Computed values

Ru at infinite dilution in δ1-MoN was studied in DFT (r2SCAN) (remark: it replaces Mo), where its solution energy referenced to the solute chemical potential at saturation equals 1.64 eV and its misfit volume ΔV equals 1.1 Å³ per solute atom. Within DFT (r2SCAN), dilute Ti-site Sc in TiN is found to have a solution energy referenced to the solute chemical potential at saturation of 0.14 eV and a misfit volume ΔV of 3.2 Å³ per solute atom. Dilute Mo-site Ta in Mo2C (P-31m) was studied in DFT (r2SCAN), where its solution energy referenced to the solute chemical potential at saturation equals 0.13 eV and its misfit volume ΔV equals 1.9 Å³ per solute atom. Si at infinite dilution in Sr2Cr3As2O2 (I4/mmm) was studied in DFT (r2SCAN) (remark: it replaces As), where its solution energy referenced to the solute chemical potential at saturation equals 2.59 eV and its misfit volume ΔV equals -2.1 Å³ per solute atom. Within DFT (r2SCAN), Sc at infinite dilution in Ca2RuO4 (P21/c) (remark: it replaces Ru) is found to have a solution energy referenced to the solute chemical potential at saturation of 0.31 eV and a misfit volume ΔV of 5.5 Å³ per solute atom. Within DFT (r2SCAN), dilute Nb-site La in δ-NbN is found to have a solution energy referenced to the solute chemical potential at saturation of 0.45 eV and a misfit volume ΔV of 18.0 Å³ per solute atom. A dilute S solute in delta-WN (P-6m2) was studied in DFT (r2SCAN) (remark: it replaces N), where its solution energy referenced to the solute chemical potential at saturation equals 2.35 eV and its misfit volume ΔV equals 9.2 Å³ per solute atom. Cu at infinite dilution in V3Te4 (C2/m) was studied in DFT (r2SCAN) (remark: it replaces V), where its solution energy referenced to the solute chemical potential at saturation equals 0.40 eV, its misfit volume ΔV equals -4.6 Å³ per solute atom and its solute magnetic moment equals -0.1 μB. Ca at infinite dilution in EuZrSe3 (Pnma) was studied in DFT (r2SCAN) (remark: it replaces Eu), where its solution energy referenced to the solute chemical potential at saturation equals 0.38 eV and its misfit volume ΔV equals -2.0 Å³ per solute atom. Within r²SCAN+rVV10, Sc at infinite dilution in BaAs3 (C2/m) (remark: it replaces Ba) is found to have a solution energy referenced to the solute chemical potential at saturation of 2.10 eV and a misfit volume ΔV of -16.0 Å³ per solute atom. Within DFT (r2SCAN), Si at infinite dilution in kagome Fe3Sn2 (remark: it replaces Sn) is found to have a solution energy referenced to the solute chemical potential at saturation of 0.68 eV, a misfit volume ΔV of -8.2 Å³ per solute atom and a solute magnetic moment of -0.2 μB. Within DFT (r2SCAN), Au at infinite dilution in BaRu2Ge2 (Fddd) (remark: it replaces Ru) is found to have a solution energy referenced to the solute chemical potential at saturation of 0.62 eV and a misfit volume ΔV of 5.2 Å³ per solute atom. Nb at infinite dilution in ordered TiGe1.5Si0.5 (Pmma) was studied in DFT (r2SCAN) (remark: it replaces Ti), where its solution energy referenced to the solute chemical potential at saturation equals 0.43 eV and its misfit volume ΔV equals 1.7 Å³ per solute atom. A dilute Ca solute in Y3Mg7Ru (P63/mmc) was studied in DFT (r2SCAN) (remark: it replaces Mg), where its solution energy referenced to the solute chemical potential at saturation equals -0.05 eV and its misfit volume ΔV equals 12.1 Å³ per solute atom. Within DFT (r2SCAN), Se at infinite dilution in hexagonal Ta2N (P-31m) (remark: it replaces Ta) is found to have a solution energy referenced to the solute chemical potential at saturation of 4.02 eV and a misfit volume ΔV of 5.3 Å³ per solute atom. S at infinite dilution in CoRu3 (P-6m2) was studied in DFT (r2SCAN) (remark: it replaces Co), where its solution energy referenced to the solute chemical potential at saturation equals 1.50 eV and its misfit volume ΔV equals 3.4 Å³ per solute atom.